First-principles data

aminated monoclinic HfO2(001), with 3.8 bridging NH2 and 3.8 bridging OH per nm², Hf atom (bonded to 4 N, and to O and N of the surface) of intact adsorbed Hf(NMe2)4, coverage 0.95 per nm² | r2SCAN ΔSCF on r2SCAN+rVV10 geometries (remark: not checked against measurements; the surface is metastable, as it has a lower form; at best metastable, as a reacted form is lower; less sure for a transition metal in a compound) | Hf 4f7/2 chemical shift ΔE_B relative to Hf with 4 N nearest neighbours in Hf(NMe2)4 vapour -0.29 eV | Hf 4f7/2 ΔBE (initial state) relative to Hf bonded to 4 N in gaseous tetrakis(dimethylamino)hafnium 0.66 eV | ΔE_FS, final-state Hf 4f7/2 shift relative to Hf with 4 N neighbors in free Hf[N(CH3)2]4 -0.95 eV